First-principles data

Pd$_2$Cu$_7$Al$_2$Sn in Imm2, #44
functional: GGA-PBEsol
mean distance from Al to its 12 nearest neighbours: 2.623 Å

Zn$_4$Ga$_6$AlIn$_5$ in C2/m, #12
functional: GGA-PBEsol
mean distance from Al to its 12 nearest neighbours: 3.056 Å
mean distance from In to its 12 nearest neighbours: 3.027 Å

Mn$_2$Ni$_{10}$AlGa$_3$ in Amm2, #38
functional: GGA-PBEsol
mean distance from Al to its 12 nearest neighbours: 2.520 Å